{"formula": "SnCd₂S₂Se", "sg": "#107", "xc": "PBEsol", "density [g/cc]": 6.153, "average distance from each atom to its closest neighbor [Å]": 2.723, "unit-cell edge length a [Å]": 3.962, "length of lattice vector c [Å]": 16.73, "average distance from the Sn site to its 6 nearest neighbors [Å]": 2.815}
{"formula": "La₄AsP₂Se", "sg": "#10", "xc": "HSE06", "incompressibility [GPa]": 76}
{"formula": "ordered CdHf₀.₅Zr₀.₅N₂", "sg": "#10", "xc": "HISS+SOC", "theoretical bandgap energy [eV]": 3.30}
{"formula": "Co₂GaGe", "sg": "#225", "case": "+1.5% strain applied along the [111] axis", "xc": "PBEsol", "unit-cell edge length a [Å]": 5.725, "density [g/cc]": 9.215, "average distance from each atom to its closest neighbor [Å]": 2.467, "shortest Co–X distance (X in the first shell) [Å]": 2.466, "longest center-to-vertex distance in the Co coordination polyhedron [Å]": 2.517, "average lateral strain [%]": -0.532}
{"formula": "ordered HgSn₀.₅Ge₀.₅P₂", "sg": "#82", "xc": "TASK", "electron effective mass m* [m_e]": 0.06}
{"formula": "Ca2HgO3", "sg": "P-3m1", "xc": "r2SCAN", "minimum optical phonon frequency ω_min at the Γ point (imaginary modes negative) [cm^-1]": 77.95}
{"formula": "ZrPt₃S₈", "sg": "#164", "xc": "r²SCAN+D3(BJ)", "directional harmonic mean hole mass ⟨1/mh*⟩⁻¹ [m_e]": 1.496}
{"formula": "TiNbZn₄", "sg": "#216", "xc": "LDA", "DOS within ~0.2 eV of EF [states/eV per atom]": 1.133}
{"formula": "Mo₃SiC", "sg": "#63", "xc": "r2SCAN", "remark": "doubtful: it includes the strain energy of another functional's geometry", "ΔHf [eV atom⁻¹]": -0.22}
{"formula": "VPO5", "sg": "P42/mbc", "case": "-1% uniaxial strain along [001]", "xc": "PBEsol", "electron effective mass m* [m_e]": 2.42}
{"formula": "MoPt₂", "sg": "#71", "case": "(010) in-plane biaxial strain of +2%", "xc": "MEAM (force field)", "strain energy [meV/atom]": 12.22, "mean biaxial stress (tension positive) [GPa]": 6.523}
{"formula": "K4CdAs2", "sg": "R-3m", "xc": "HSE06", "θD^el [K]": 171.6}